DFT results

compound, space group, system, functional, remark, result
trigonal In3GaAl4N8, "P3m1, no. 156", "neutral Li interstitial (Li(i)), supercell of 48 atoms", DFT (LDA), doubtful, cell spin magnetic moment 0.124 μ_B; highest spin moment of any atom 0.008 μ_B
triclinic Ge2Si13As, "P1, no. 1", long dopant–dopant distance, DFT-r2SCAN, doubtful, energy change ΔE on forming the pair from isolated defects 0.003 eV